First-principles data

| compound | space group | system | functional | ¹⁴N Fermi contact hyperfine constant [MHz] | ¹⁴N anisotropic hyperfine constant b (A∥ = a + 2b) [MHz] | C_Q(¹⁴N) [MHz] | electric field gradient asymmetry parameter | local spin population from Voronoi analysis [electrons] | spin-up minus spin-down s occupation in the atom's PAW sphere [electrons] |
|---|---|---|---|---|---|---|---|---|---|
| wurtzite AlN | P63mc | defect pair of Li substituting for Al and a vacancy on the N sublattice, charge +2, spin 1/2, about Cs symmetry, nucleus: N with 4 Al at 1.89 to 1.90 Å, 2.9 Å from the atom with the most spin, mean of 2 alike | HSE06 | 3.15 | 2.77 | 0.32 | 0.29 | 0.048 | 0.002 |